At the r²SCAN+rVV10 level, the etch step (*N)2(*NH)Si(OH) + H2O(g) → (*N)2Si(OH)2···*NH2 (H2O adding across the Si-N back bond (to *NH), with a neighbouring group of the surface as the proton's relay) on β-Si3N4(0001) with surface group densities of 6.0 nm⁻² for OH and 6.0 nm⁻² for NH (A_cell = 1.50 nm²) (remark: one edge is a state of the slab's back; the surface is metastable, as it has a lower form) shows a highest occupied level of the slab (before the step, relative to vacuum) of -6.62 eV and a lowest unoccupied level of the slab (before the step, relative to vacuum) of -1.99 eV.

According to LDA on r²SCAN+rVV10 geometries, a free-standing HfO2 slab (parent phase: polar orthorhombic Pca21, orientation: (011), cation layers: 8) (polarization along c, per 37 Å² cell: 2 H2O on each side, 1 H⁺ removed from the positive side and added to the negative side) (remark: not checked against measurements; rough, as the bare film leaves this phase) has an energy change from the bare film (per cell, taking up H2O, negative if favorable) of -6.736 eV.

According to transition-state theory on optB88-vdW//r²SCAN+rVV10, the reaction SiMe3(NEt2) → SiMe3* + NEt2* (SiMe3(NEt2) = (diethylamino)trimethylsilane) on amorphous Al2O3 with 7.2 OH per nm² (1.11 nm² cell, gas at 10 Pa) (remark: r2SCAN+rVV10 missed its lab check on sticking probabilities; one patch of a glass that a learned potential made; the slab has a lower form; with estimated vibrations) has a log10 of the rate constant of the reaction from the adsorbed state in s⁻¹ (250 °C) of -5.0.

According to HSE06-D3//r²SCAN+rVV10, CoCp2 adsorbed on amorphous SiO2 with 4.1 OH per nm² (undissociated, 0.69 molecules/nm²) (remark: the same calculation in r2SCAN+rVV10 missed its lab check; one small patch, and a learned potential made the glass; the surface is metastable, as it has a lower form) has an adsorption energy (negative if bound) of -0.97 eV.

At the detailed balance with unit sticking on r²SCAN+rVV10//rev-vdW-DF2 level, the AlHCl2/Cu(111) adsorption system (remark: the same calculation in rev-vdW-DF2 missed its lab check on binding energies) shows a log10 of the desorption rate constant in s⁻¹ (200 °C) of -2.9, a log10 of the desorption rate constant in s⁻¹ (300 °C) of 0.4 and a log10 of the desorption rate constant in s⁻¹ (400 °C) of 2.7.

At the DFT (LDA) level, polar orthorhombic (Pca21) ZrO2 with Al on 6.25% of the cation sites and Ta on 6.25% of the cation sites ((001) film, -2% biaxial strain, Zr28Al2Ta2O64 SQS cell, single domain, axis 1 = long axis, axis 3 ∥ P (fluorite reference)) (remark: not checked against measurements) shows a piezoelectric constant e31 of -1.02 C/m², a piezoelectric constant e32 of -2.05 C/m², a piezoelectric constant e15 of -0.09 C/m² and a piezoelectric constant e24 of 0.88 C/m².

According to LAK on r²SCAN geometries, an O atom (bonded to 1 In and 2 Zn; to 1 In and 3 Zn without the defect; 3.26 Å from the defect) at interstitial H (charge +1; as a hydroxyl; nearest metals In at 2.4 Å, In at 2.7 Å, Zn at 2.8 Å, Ga at 2.8 Å and In at 2.9 Å) in amorphous-phase InGaZnO4 (remark: such values missed their lab check; a learned potential made the glass) has a quadrupole coupling C_Q of ¹⁷O of 4.30 MHz.

According to RPBE + defect scattering theory, a substitutional hafnium atom in cubic molybdenum [Im-3m] has a residual resistivity in the dilute limit of 1.02 μΩ cm per at.%.

At the DFT (r2SCAN) level, ZnO (P63mc) with H on 2.08% of the O sites (8.8×10²⁰ cm⁻³) (periodic array of neutral dopants, at the undoped r2SCAN lattice, site symmetry 3m, no spin-orbit coupling) (remark: not checked against measurements; another form is close in energy, and other methods may prefer it) shows a number of free electrons per dopant of 1.

According to HSE06 + Boltzmann transport with a constant mean free path, orthorhombic CuS [Cmcm] (r2SCAN structure, axes a < b < c) (remark: the same calculation in r2SCAN missed its lab check; so anisotropic that a polycrystal's value can lie far from the mean) has an ordinary weak-field Hall coefficient at 295 K (negative if electron-like) (field along a) of 3.74 ×10⁻¹⁰ m³/C, an ordinary weak-field Hall coefficient at 295 K (negative if electron-like) (field along b) of 4.00 ×10⁻¹⁰ m³/C, an ordinary weak-field Hall coefficient at 295 K (negative if electron-like) (field along c) of 6.55 ×10⁻¹⁰ m³/C and an ordinary weak-field Hall coefficient at 295 K (negative if electron-like) (averaged over directions) of 4.76 ×10⁻¹⁰ m³/C.

According to ωB97M-V/SMD//B3LYP-D4, the second transition state in the aqueous cleavage of the Si-C bond of Si(OH)3-CH2SiH3 (a cluster model of SiC or SiCO) by F⁻ with NH4⁺ (3 further explicit waters, etchant at 1 mol/L, its parts already together, associative path; at this point: Si-C breaks and H transfer) has a Si-C Wiberg bond order (bond to the leaving group) of 0.14, an intrinsic atomic orbital charge on the central Si of 1.96 e and an intrinsic atomic orbital charge on the leaving C of -1.22 e.

At the r²SCAN+rVV10 level, Mo(CO)6 adsorbed on a full inhibitor layer of butanal (bound by butanal → C4H7O* + ½ H2; 4.0 per nm²) on clean (110) surface of tungsten (in-plane cell area 1.48 nm²) shows a shortest distance from the molecule's O to an inhibitor's H of 2.49 Å, a height of the precursor's Mo above the undisturbed layer's top heavy atom of 2.1 Å and a net Bader charge of the adsorbed molecule of -0.03 e.

At the CCSD(T)//ωB97X-D3(BJ) level, the gas-phase dissociative electron attachment e⁻ + PtOCl → PtO⁻ + Cl (remark: not checked against measurements; some of this molecule's thresholds have a large triples correction; a ground state's spin is unsure) shows a thermochemical threshold energy at 0 K of 1.10 eV.

According to r²SCAN on r²SCAN+rVV10 geometries, a surface Si atom (bonded to H and 3 Si; level with the surface's top heavy atom; one of 9 alike) of Si(111) with a full monolayer of H, one bound to each top Si atom has a Bader charge of Si (ground state) of 0.69 e and a Bader charge of Si (with the core hole, counting its charge) of -0.79 e.

According to HSE06 (relaxed in HSE06), interstitial H in amorphous In-Ga-Zn oxide (In:Ga:Zn = 5:1:6) (remark: a learned potential made the glass; not checked against measurements; leaves out levels buried in the valence band; some of its traps are shallow in r2SCAN, and may ionise in a larger cell) has a standard deviation over sites of the filled Kohn-Sham defect level (charge -1, as a hydroxyl beside two trapped electrons) of 0.26 eV.

According to optB88-vdW//rev-vdW-DF2, the reaction Ti(cyclo[CCHCHCHCHCH])(C6H6)* → Ti(C6H6)* + cyclo[CCHCHCHCHCH]* on Si-terminated C49-TiSi2(021) (axes a < c < b) (remark: this method puts whole depositions too far uphill) has a reaction energy (each species adsorbed separately) of -1.05 eV.

At the r²SCAN+rVV10 level, the removal of one surface atom as Al(g) on S-covered Al(111) at a coverage of 14.5 S atoms/nm², starting from the clean surface (0.83 nm² slab cell) (remark: not checked against measurements; a rebuilt layer, which a real surface needn't reach; an upper bound) shows a removal energy (at the easiest site found, with any ligands taken from the surface) of 3.90 eV.

At the hybrid DFT (HSE06) level, La on Hf's site in HfZrO4 [Pc] (polar orthorhombic phase, Hf and Zr in alternate (001) planes, charge 0, spin 1/2, about C1 symmetry, nucleus: O with 1 Hf at 2.02 Å, 1 Zr at 2.15 Å, 1 O at 2.28 Å and 1 La at 2.51 Å, 2.28 Å from the atom with the most spin) (remark: a lower, rearranged state exists; the defect's images may have set the spin's place) shows an isotropic ¹⁷O hyperfine coupling a of -48.1 MHz, an axial ¹⁷O hyperfine coupling b (A∥ = a + 2b) of -63.2 MHz, a quadrupole coupling eQVzz/h of ¹⁷O of -6.33 MHz, a field-gradient asymmetry η of 0.50, a net spin on the atom (in its Voronoi cell) of 0.391 electrons and a net s spin on the atom (in its PAW sphere) of 0.009 electrons.

According to hybrid DFT (HSE06), a C atom (bonded to 1 O at 1.47 Å and 3 Si at 1.88 to 1.93 Å; 0.6 Å into the 4H-SiC from the interface) in a stack of SiO2 on 4H-SiC(11-20) (remark: one small model of the interface) has an intrinsic-atomic-orbital (IAO) charge of C (ground state) of -0.60 e.

At the r²SCAN with HSE06 band edges level, a titanium interstitial defect in orthorhombic zirconium oxide [Pca2_1] (remark: a lower state may be missing; a further charge may be stable) shows a highest stable charge of 4 e and a lowest stable charge of 0.00 e.

At the DD-PBE0 level, self-trapped holes (a peroxide at charge +2) in amorphous In-Ga-Zn oxide (In:Ga:Zn = 4:2:3) (on atoms within a few Å of an O site at the top of the valence band, originally bonded to Zn at 1.91 Å, In at 2.11 Å, In at 2.12 Å) (remark: a learned potential made the glass; not checked against measurements, and a related check on crystals missed; a single hole may be bound too weakly; one site in one model) shows a transition level below conduction band (+2/+1) of 1.81 eV, a transition level below conduction band (+1/0) of 1.93 eV, a transition level above valence band (+2/+1) of 1.25 eV and a transition level above valence band (+1/0) of 1.13 eV.

At the RPBE level, a pseudomorphic double layer of rhodium on the (0001) surface of ruthenium (remark: the added element's arrangement is assumed) shows a work function of 5.06 eV.

According to optB88-vdW//r²SCAN+rVV10, the reaction Hf(NMe2)4 → Hf(NMe2)3* + NMe2* (Hf(NMe2)4 = tetrakis(dimethylamido)hafnium) at a full inhibitor layer of (dimethylamino)trimethylsilane (bound by SiMe3(NMe2) + H* → SiC3H9* + C2H7N; 2.7 per nm²) on amorphous MoO3 with 4.1 OH per nm² (a model of molybdenum's native oxide) (1.46 nm² cell) (remark: not checked against measurements; a surface atom is drawn up, over an unknown barrier; one patch of a glass that a learned potential made) has a reaction energy (from the separated reactants to the adsorbed products) of -0.78 eV.

According to RPBE//rev-vdW-DF2, the reaction tmeda* → CH3N(CH3)CH2CHN(CH3)CH3* + H* on Ni/Si-terminated NiSi(010) (axes b < a < c) (tmeda: tetramethylethylenediamine) (remark: the reactant is unbound in this method, so this means little) has an activation barrier from the adsorbed reactant of 0.90 eV.

At the ωB97X-D3(BJ) level, the reactant complex of the gas-phase reaction Ru(C2H5)Cp(CO)2 + HOSiH2OSiH2OH → Ru(OSiH2OSiH2OH)Cp(CO)2 + C2H6 (singlet; second reactant: a molecular model of a pair of neighbouring silanols; surface modeled: silica) shows a Ru-C distance (bond that the reaction breaks) of 2.14 Å, a Ru-C Mayer bond order (bond that the reaction breaks) of 0.90, a H-O distance (bond that the reaction breaks) of 0.97 Å, a H-O Mayer bond order (bond that the reaction breaks) of 0.89, a Ru-O distance (bond that the reaction forms) of 3.78 Å and a Ru-O Mayer bond order (bond that the reaction forms) of 0.00.

At the LC-ωPBE-D3(BJ)/SMD//B3LYP-D4 level, the aqueous cleavage of the Si-N bond of Si(OH)3-NH2 (a cluster model of silicon nitride) by OH⁻ with N(CH3)4⁺ (3 further explicit waters, etchant at 1 mol/L, its parts already together, an alternative to the lowest path found, associative path) (remark: this method missed its lab check; ωB97M-V's Si-N barriers are far below those from measured etch rates) shows a Gibbs energy barrier at 25 °C (largest rise from the reactants or any minimum reached first) of 58.1 kJ/mol.

According to RPBE-D3//r²SCAN+rVV10, AlMe3 adsorbed on bare wurtzite ZnO(10-10) (undissociated, 0.75 molecules/nm²) (remark: not checked against measurements; counts from the monomer, though the vapour can be largely dimers; at best metastable, as a reacted form is lower in r2SCAN+rVV10) has an adsorption energy (negative if bound) of -2.31 eV.

At the RPBE//rev-vdW-DF2 level, the reaction CHCC* → CH* + C2* on Si-terminated IrSi(011) (axes b < a < c) shows an activation barrier from the adsorbed reactant of 1.51 eV.

According to harmonic transition-state theory on rev-vdW-DF2, conversion of the ring species cyclo[CH2CH2CH2CH2CH2CH]* to cyclo[CH2CH2CH2CH2CHCH]* with release of H* onto N/Ti-terminated TiN(100) (remark: this method missed its lab check on barriers) has a log10 of the forward rate constant in s⁻¹ (200 °C) of 2.6, a log10 of the forward rate constant in s⁻¹ (300 °C) of 4.4, a log10 of the forward rate constant in s⁻¹ (400 °C) of 5.8 and a log10 of the backward rate constant in s⁻¹ (300 °C, per site at unit coverages) of 8.0.

According to harmonic transition-state theory on r²SCAN+rVV10//rev-vdW-DF2, the reaction TaCp(CO)4* → Ta(CO)4* + (Cp)* on Al-terminated Al3Ta(110) (remark: the same calculation in rev-vdW-DF2 missed its lab check on barriers) has a log10 of the forward rate constant in s⁻¹ (200 °C) of 4.3, a log10 of the forward rate constant in s⁻¹ (300 °C) of 5.9, a log10 of the forward rate constant in s⁻¹ (400 °C) of 7.1, a log10 of the backward rate constant in s⁻¹ (300 °C, per site at unit coverages) of -4.4 and a log10 of the reaction probability per collision from the gas (300 °C) of -4.6.

According to PBEsol (partly with r²SCAN force constants) + T-matrix and Boltzmann transport, a substitutional boron impurity at the gallium site in α-gallium mononitride (isotropic average, with 1e20 neutral defects per cm³) (remark: the same calculation in r2SCAN missed its lab check; from a small supercell, whose images affect the defect strongly) has a lattice thermal conductivity at 300 K (free paths limited by boundaries to 20 nm) of 16.8 W/(m K), a lattice thermal conductivity at 300 K (free paths limited by boundaries to 100 nm) of 39.3 W/(m K) and a lattice thermal conductivity at 300 K (free paths limited by boundaries to 1000 nm) of 82.6 W/(m K).

According to RPBE, a vacant O site near the interface of SiO2 on the (001) surface of Si0.5Ge0.5 strained to Si (0.9 Å into the Si0.5Ge0.5 from interface 1, total charge 0, reaction: Si-Si + H2 → Si-H + H-Si) (remark: one path at one site in one model; not checked against measurements) has a reverse barrier of 1.77 eV.